Simulation summary

formula & symmetry & theory & surface energy [J m-2] \\
\hline
SrCu$_{2}$GeSe$_{4}$(0 1 0) & Ama2 & DFT-r2SCAN & 0.48 \\